Simulation summary

Calculations on interstitial H (Hᵢ) in orthorhombic Rb₂LiPO₄ [Cmc2₁, orthorhombic] with derived from the study of a defect (r2SCAN, against HSE06's band edges), and from the study of self-trapping (r2SCAN, with the carrier's self-interaction removed) yield an energy to replace an electron hole with H⁺ of -0.31 eV.

Calculations on Ruddlesden-Popper Ba₂ZrO₄ with derived from the study of a defect (r2SCAN, against HSE06's band edges), and from the study of self-trapping (r2SCAN, with the carrier's self-interaction removed) yield an energy to replace an electron hole with H⁺ of -1.23 eV.